First-principles data

* Mg2Ru2Sn, film, in (100) orientation,, around 10 Å in thickness, indices relative to the ordered structure's axes, outermost Mg exchanged for Ag: r²SCAN (remark: doubtful: the cells may be in different spin or electronic states, so their differences needn't come from the stated change) net spin moment 0.26 μ_B/atom
* Ba5Mg in C2/m, monoclinic, (100)-oriented surface, 6.8 Å thin film: r²SCAN surface energy per unit area 0.32 J/m2
* YScSe2 in R-3m, rhombohedral, sulfur dopant on a selenium site (S_Se), site fraction 1/14: OFR2 electronic density of states near the Fermi level (within about 0.4 eV) 0.528 states/eV per atom
* MgMnAu14 in P4/mmm, tetragonal, neutral magnesium antisite on the gold site (Mg_Au) (site 2 of 5), 32-atom supercell: HSEsol total spin magnetic moment of the cell 9.333 μ_B, maximum site-projected spin moment 4.599 μ_B
* Au2CuSn3 in P21/m, monoclinic, platinum dopant on a copper site (Pt_Cu), site fraction 1/4: HISS electronic density of states near the Fermi level (within about 0.4 eV) 0.284 states/eV per atom
* CdSn2S3 in Imm2, orthorhombic, two-dimensional crystal, 2 monolayers: r2SCAN+rVV10 VBM depth below vacuum 4.72 eV
* GaB2P3 in P3m1, neutral P vacancy (site 5 of 6), 48-atom cell, from the pure elements: HSE06 (remark: doubtful: it includes the strain energy of another functional's geometry) E_f 3.49 eV
* Ti2Ni3Cu3 in R32, rhombohedral, (10-10)-oriented surface, 9.8 Å thin film: HSE06 (remark: doubtful: it includes the strain energy of another functional's geometry) surface energy per unit area 2.16 J/m2
* TaWMo2S8 in Pm, monoclinic, neutral molybdenum vacancy (V_Mo) (site 1 of 2), 24-atom supercell: SOGGA11 electronic density of states near the Fermi level (within about 0.4 eV) 0.412 states/eV per atom
* CaPdIn5 in P4/mmm, tetragonal, magnesium dopant on an indium site (Mg_In) (11-fold site), site fraction 1/20: HSE06 energy of substitution -0.13 eV
* Hg5SeTe4 in I-4, tetragonal, gallium dopant on a mercury site (Ga_Hg) (next to 4 Te), site fraction 1/15: optB88-vdW (remark: doubtful: it includes the strain energy of another functional's geometry) energy of substitution -0.25 eV
* Sr2AuN in R-3m, rhombohedral: PET-OMAD-S (machine-learned potential) heat of formation -0.62 eV/atom
* Pt7Cu5 in C2/m, monoclinic, (010)-oriented surface, 12.1 Å thin film: HSE06 (remark: doubtful: it includes the strain energy of another functional's geometry) surface energy per unit area 2.02 J/m2
* Ti3AgCu4 in Pmm2, orthorhombic, neutral copper vacancy (V_Cu) (next to 4 Cu and 8 Ti), vs. pure elements, 32 atoms/cell: rev-vdW-DF2 (remark: doubtful: it includes the strain energy of another functional's geometry) E_f 1.54 eV
* SnZnSeTe in P63mc, hexagonal: r2SCAN+rVV10 average electron effective mass 0.47 m0
* Ti2VSi2 in P4/mbm: r²SCAN (remark: doubtful: two programs disagree under PBEsol) k (589 nm) 2.885
* BaCa2Br6 in P-31m, trigonal: PET-OMat-S (machine-learned potential) bulk modulus B 19 GPa
* Mo4TeSe2S5, two-dimensional crystal: sX-LDA (remark: doubtful: it includes the strain energy of another functional's geometry) ΔE_mix vs. isostructural 2D Mo2SeS3 and 2D Mo2Te3Se -1.419 meV/atom
* Hf6FeGe2 in P31m, trigonal, neutral hafnium interstitial (Hf_i), vs. pure elements, 27 atoms/cell: PET-MAD-S 1.6 (machine-learned potential) E_f 3.83 eV
* V2W5, film, in (001) orientation,, around 14 Å thick, {310} surface in the parent cubic setting, substitutional Mo on the outermost W sites: WC electronic density of states near the Fermi level (within about 0.2 eV) 0.617 states/eV per atom
* InGa5P2As4 in Pmm2, orthorhombic: DD-r2SCANH calculated largest energy gap near the Fermi level 1.508 eV, calculated highest occupied to lowest unoccupied eigenvalue gap 1.508 eV
* NH4At in P-43m, cubic, oxygen dopant on a nitrogen site (O_N), site fraction 1/8: r2SCAN+rVV10 (remark: doubtful) total spin magnetic moment of the cell 0.481 μ_B, maximum site-projected spin moment 0.032 μ_B
* Ba2Cu6P3 in P-62m, hexagonal, (10-10)-oriented surface, 13.3 Å thin film: PBEsol electronic density of states near the Fermi level (within about 0.2 eV) 0.262 states/eV per atom
* Hf2PtSe4TeS in Cm, monoclinic: HSE06+D3 mean bond length at the Te site for 3-fold coordination 2.823 Å, mean bond length at the S site for 3-fold coordination 2.547 Å
* AlGa2Si3P3 in Cm, monoclinic: r²SCAN (remark: doubtful) average electron effective mass 0.34 m0
* BaPdSiGe2 in I4mm, tetragonal, (100)-oriented surface, 4.5 Å thin film: HSE06 electronic density of states near the Fermi level (within about 0.2 eV) 0.453 states/eV per atom
* GaAlSb2 in Pmn21, (100) surface, 4.3 Å film: MS1 VBM depth below vacuum 5.38 eV
* MnPt2Se6, two-dimensional crystal: r²SCAN conduction band minimum below the vacuum level 4.89 eV
* Ti2Rh9Cu in P4/mmm, neutral Ti vacancy, 48-atom cell: r²SCAN electronic density of states near the Fermi level (within about 0.4 eV) 0.950 states/eV per atom
* AgZnGa in I4mm, tetragonal, cadmium dopant on a zinc site (Cd_Zn), site fraction 1/9: PBEsol energy of substitution 0.20 eV
* Hf3ZrRu4 in Pmmm, orthorhombic, neutral hafnium vacancy (V_Hf) (site 2 of 2), 32-atom supercell: TM electronic density of states near the Fermi level (within about 0.4 eV) 0.315 states/eV per atom
* Pd2AgSn2 in P-3m1, (10-10) surface, 11.8 Å film: LDA electronic density of states near the Fermi level (within about 0.2 eV) 0.396 states/eV per atom